cubic VFeSb
functional: DFT (r2SCAN)
minimum optical phonon frequency ω_min at the Γ point (imaginary modes negative): 221.0 1/cm

WMoS2Se2 (space group P-6m2, no. 187), +1% biaxial strain in the (0001) plane
functional: PET-OMAD-S+D3(BJ) (machine-learned potential)
minimum optical phonon frequency ω_min at the Γ point (imaginary modes negative): 35.53 1/cm

β-germanium nitride, -0.75% biaxial strain in the (0001) plane
functional: DFT (PBEsol)
minimum optical phonon frequency ω_min at the Γ point (imaginary modes negative): 104.8 1/cm
mean electronic dielectric constant ε∞: 5.144

Sr5Ag4Al intermetallic (space group P4/mmm, no. 123)
functional: SevenNet-l3i5 (machine-learned potential)
minimum optical phonon frequency ω_min at the Γ point (imaginary modes negative): 26.35 1/cm